compound	space group	case	theory	result	experiment
Fe5CuSe6	R-3	+1.5% biaxial strain in the (0001) plane	r2SCAN	computed band gap 0.0 eV	-
In<sub>3</sub>AlO<sub>6</sub>	Cm, monoclinic	-	MACE-MPA-0+D3(BJ) (machine-learned potential)	lowest optical phonon at the zone centre (negative if imaginary) -64.35 cm⁻¹	-
Ti<sub>3</sub>MoAl<sub>8</sub>	Amm2, orthorhombic	uniaxial strain ∥ [100]: -0.75%	r2SCAN	longest distance from Ti to its first shell of neighbours 3.078 Å; mean transverse strain 0.208 %	-
CaCrO<sub>4</sub>	I4<sub>1</sub>/amd, tetragonal	under biaxial strain of +0.75% in the (001) plane	mBJ	mean electron effective mass 2.38 m_e	-
10H-ZnS	-	under 1.5 GPa pressure	PBEsol+D3(BJ)	hole mass (harmonic mean over directions) 0.403 m_e	ZnS (phase not stated) at ambient pressure: hole mass = 0.59 m_e
ScGaAl2N4	P3m1	-	GW (G0W0@PBE)	computed band gap 4.4 eV	-
CdSnO<sub>3</sub>	R32, rhombohedral	under biaxial strain of -0.8% in the (11-20) plane	PBEsol	energy relative to the unstrained cell 1.156 meV/atom; mean in-plane stress, positive in tension -1.583 GPa	-
Cu<sub>2</sub>InGaSe<sub>4</sub>	Aem2, orthorhombic	-	PBE	density 5.380 g/cm³; mean distance to the nearest neighbour 2.449 Å; lattice constant a 8.164 Å; lattice constant b 8.189 Å; lattice constant c 11.59 Å	-
zinc-blende SiGe	F-43m, cubic	-	RPBE	bulk modulus 70 GPa	-
CeOTe	P3m1, trigonal	under biaxial strain of -1.6% in the (11-20) plane	PBE	lattice constant a 3.822 Å; lattice constant c 17.50 Å; density 6.296 g/cm³; mean distance to the nearest neighbour 2.632 Å; shortest distance from O to its first shell of neighbours 2.256 Å; longest distance from O to its first shell of neighbours 2.396 Å	-
WVN<sub>2</sub>	P4/mmm, tetragonal	-	SevenNet-l3i5 (machine-learned potential)	formation energy -0.4 eV/atom	-
Zr<sub>2</sub>HfO<sub>6</sub>	I4/mmm, tetragonal	-	PET-OMat-S (machine-learned potential)	volume 11 Å³/atom	-